First-principles data

## BaMoF6 in R-3
DFT (r2SCAN) results
DOS within ~0.4 eV of EF: 0.462 states/eV per atom
spin polarisation in the vicinity of the Fermi level: 100 %
highest spin moment of any atom: 1.295 μB

## Ru3Ir2 in P-6m2, Au substituting for Ir (site 1 of 2), 25% Au
MS-PBEl results
DOS within ~0.4 eV of EF: 0.908 states/eV per atom